## bromine loss from adsorbed MoO2Br (MoO2Br* → MoO2* + Br*) on the Mo/Si-terminated (110) slab of tetragonal MoSi2
rev-vdW-DF2 results
remark: this method missed its lab check; no saddle, and the path may rise further
energy of the highest point on the proposed path relative to the adsorbed reactant: 0.15 eV

## dissociation of adsorbed N2O into adsorbed NO and N on N(CH3)2-precovered Mo(110) (4.5 N(CH3)2 per nm²), slab area 1.12 × 10⁻¹⁴ cm² per cell
r2SCAN+rVV10//rev-vdW-DF2 results
remark: the same calculation in rev-vdW-DF2 missed its lab check on clean surfaces' barriers; an adsorbed state may be short-lived; it may split as it lands; the layer rearranges into a higher form than its reference, and a lower one may exist; no saddle, as the path falls straight to the products
energy of the highest point on the proposed path relative to the adsorbed reactant: 0.41 eV

## the reaction AlH(CH3)2Cl* → AlH(CH3)Cl* + CH3* on Al-terminated NiAl(100)
rev-vdW-DF2 results
remark: this method missed its lab check; a bond is so stretched that an adsorbate may be little more than its pieces; the path may not begin at the reactant's pose; no saddle, as the path falls straight to the products; the top lies below the separated reactants or products
energy of the highest point on the proposed path relative to the adsorbed reactant: -0.03 eV

## Si3H8(a) → SiH3SiH2SiH2(a) + H(a) on Si-terminated NbSi2(10-12) predosed to a coverage of 6.5 Br atoms/nm², slab area 1.53 × 10⁻¹⁴ cm² per cell
RPBE//rev-vdW-DF2 results
remark: the surface itself rearranges; an adsorbed state may be short-lived; the layer rearranges into a higher form than its reference, and a lower one may exist; the barrier may be far too high, as the top wasn't joined to the reactant; getting through the layer probably has a higher barrier; no saddle, as the path falls straight to the products; the reactant is unbound in this method, so this means little
energy of the highest point on the proposed path relative to the adsorbed reactant: 1.05 eV

## SiI2N(CH3)2(ads) → SiIN(CH3)2(ads) + I(ads) on C54-TiSi2(131) (Si/Ti termination, a < b < c)
RPBE//rev-vdW-DF2 results
remark: an adsorbate has partly split; no saddle was found on the path
energy of the highest point on the proposed path relative to the adsorbed reactant: 0.00 eV

## elementary step WF6* → WF5* + F* on the Si termination of tetragonal WSi2(112) at 4.8 nm⁻² I precoverage, slab area 1.24 × 10⁻¹⁴ cm² per cell
r2SCAN+rVV10//rev-vdW-DF2 results
remark: the same calculation in rev-vdW-DF2 missed its lab check on clean surfaces' barriers; the surface itself rearranges; the layer rearranges into a higher form than its reference, and a lower one may exist; the barrier may be far too high, as the top wasn't joined to the reactant; no saddle, as the path falls straight to the products
energy of the highest point on the proposed path relative to the adsorbed reactant: 0.64 eV
barrier along the proposed path, relative to the gas-phase reactant: 0.36 eV

## reaction Co(Me-amd)2* → Co(Me-amd)* + Me-amd* on Si-terminated CoSi2(111) precovered with 2.0 Me-amd per nm², 1.49 nm² cell, Me-amd: N,N'-dimethylacetamidinate
optB88-vdW//rev-vdW-DF2 results
remark: the same calculation in rev-vdW-DF2 missed its lab check on clean surfaces' barriers; the layer rearranges into a higher form than its reference, and a lower one may exist; no saddle was found on the path
energy of the highest point on the proposed path relative to the adsorbed reactant: 0.12 eV
barrier along the proposed path, relative to the gas-phase reactant: -2.64 eV

## reaction Cu(acac)2* → Cu(acac)* + acac* on Al/Cu-terminated θ-CuAl2(101), acac: acetylacetonate
optB88-vdW//rev-vdW-DF2 results
remark: the same calculation in rev-vdW-DF2 missed its lab check; it probably has a faster way to split; no saddle was found on the path; further bonds break past the saddle
energy of the highest point on the proposed path relative to the adsorbed reactant: 0.00 eV
barrier along the proposed path, relative to the gas-phase reactant: -4.74 eV

## OOH(ads) → OH(ads) + O(ads) on the Pt(111) surface
optB88-vdW//rev-vdW-DF2 results
remark: the same calculation in rev-vdW-DF2 missed its lab check; no saddle was found on the path
energy of the highest point on the proposed path relative to the adsorbed reactant: 0.00 eV

## elementary step Co(CO)3(NO)* → Co(CO)2(NO)* + CO* on CoSi(100) (Co/Si termination) precovered with 3.4 CO per nm², slab area 1.17 × 10⁻¹⁴ cm² per cell
r2SCAN+rVV10//rev-vdW-DF2 results
remark: the same calculation in rev-vdW-DF2 missed its lab check on clean surfaces' barriers; an adsorbed state may be short-lived; it may split as it lands; no saddle, as the path falls straight to the products; the slab's lower magnetic state isn't used; further bonds break past the saddle
energy of the highest point on the proposed path relative to the adsorbed reactant: 0.00 eV

## the reaction Ta(CH3OH)(CH3O)4(NH)* → Ta(CH3O)4(NH)* + CH3OH* on N-terminated ε-TaN(10-11)
rev-vdW-DF2 results
remark: this method missed its lab check; an earlier saddle may be higher; no saddle was found on the path
energy of the highest point on the proposed path relative to the adsorbed reactant: 0.05 eV

## the reaction Ru(C6H6)(chd)* → Ru(C6H6)* + chd* on Al-terminated RuAl(100) precovered with 14.9 Al per nm², 1.61 nm² cell, chd: 1,3-cyclohexadiene
RPBE//rev-vdW-DF2 results
remark: the barrier may be too high, as the path starts above the reactants' lowest state; the layer is metastable; no saddle, and the path may rise further; the reactant is unbound in this method, so this means little
energy of the highest point on the proposed path relative to the adsorbed reactant: 2.85 eV

## reaction Al(CH3CH(CH2)CH3)2* → Al(CH3CH(CH2)CH3)* + CH3CH(CH2)CH3* on Al-terminated D023-ZrAl3(110)
rev-vdW-DF2 results
remark: this method missed its lab check; no saddle, as the path falls straight to the products; the top lies below the separated reactants or products
energy of the highest point on the proposed path relative to the adsorbed reactant: -0.07 eV

## the reaction PtF6* → PtF5* + F* on Si-terminated PtSi(011) (axes b < a < c) precovered with 5.7 Cl per nm², 1.58 nm² cell
r2SCAN+rVV10//rev-vdW-DF2 results
remark: the same calculation in rev-vdW-DF2 missed its lab check on clean surfaces' barriers; the surface itself rearranges; the layer rearranges into a higher form than its reference, and a lower one may exist; an adsorbed state may be short-lived; no saddle, as the path falls straight to the products; further bonds break past the saddle
energy of the highest point on the proposed path relative to the adsorbed reactant: 0.05 eV

## reaction Ru(PhEt)(chd)* → Ru(PhEt)* + chd* on Ru(10-15) precovered with 5.9 NH per nm², 1.69 nm² cell, PhEt: ethylbenzene, chd: 1,3-cyclohexadiene
r2SCAN+rVV10//rev-vdW-DF2 results
remark: the same calculation in rev-vdW-DF2 missed its lab check on clean surfaces' barriers; a bond is so stretched that an adsorbate may be little more than its pieces; the layer rearranges into a higher form than its reference, and a lower one may exist; an adsorbate's ring lies on the surface, and has nearly left its metal; it may split as it lands; the search may have missed a lower arrangement of the layer; no saddle, as the path falls straight to the products
energy of the highest point on the proposed path relative to the adsorbed reactant: 0.03 eV

## dissociation step *CNH → *NH + *C on the (0001) facet of Ti5Si3 terminated by both Si and Ti
RPBE//rev-vdW-DF2 results
remark: the program warned about an electronic state; an adsorbed atom has sunk below the surface; no saddle was found on the path
energy of the highest point on the proposed path relative to the adsorbed reactant: 0.00 eV

## the reaction Al(CH3)F* → AlF* + CH3* on Rh(100)
rev-vdW-DF2 results
remark: this method missed its lab check; no saddle was found on the path
energy of the highest point on the proposed path relative to the adsorbed reactant: 0.00 eV

## elementary step cyclo[C(CH3)(NCH3)N(CH3)SiH]* → cyclo[C(CH3)(NCH3)N(CH3)Si]* + H* on the Co(0001) surface
rev-vdW-DF2 results
remark: this method missed its lab check; no saddle was found on the path
energy of the highest point on the proposed path relative to the adsorbed reactant: 0.00 eV

## reaction cyclo[C(CH3)(SiI)CHCHCHCH]* → cyclo[C(CH3)(Si)CHCHCHCH]* + I* on Si-terminated HfSi(210) (axes b < c < a)
RPBE//rev-vdW-DF2 results
remark: no saddle, as the path falls straight to the products
energy of the highest point on the proposed path relative to the adsorbed reactant: 0.21 eV

## dissociation of adsorbed BH2OC(CH3)(CHC(CH3)(O)) into adsorbed BHOC(CH3)(CHC(CH3)(O)) and an adsorbed H atom on the (211) surface of Ir
optB88-vdW//rev-vdW-DF2 results
remark: the same calculation in rev-vdW-DF2 missed its lab check; a bond is so stretched that an adsorbate may be little more than its pieces; a lower, chelated state may have been missed; the path may not begin at the reactant's pose; no saddle, as the path falls straight to the products
energy of the highest point on the proposed path relative to the adsorbed reactant: 0.11 eV

## the reaction SiH3N(CH3)2* → N(CH3)2* + SiH3* on Ru/Si-terminated CsCl-type RuSi(110) precovered with 6.2 CO per nm², 0.97 nm² cell
optB88-vdW//rev-vdW-DF2 results
remark: the same calculation in rev-vdW-DF2 missed its lab check on clean surfaces' barriers; the surface itself rearranges; an adsorbed state may be short-lived; no saddle was found on the path
energy of the highest point on the proposed path relative to the adsorbed reactant: 0.60 eV